Calculated properties

- (20-1)-oriented Y2NiIr surface [P2_1/m, monoclinic], nonmagnetic calculation: DFT (r2SCAN) specific surface energy 1.19 J/m2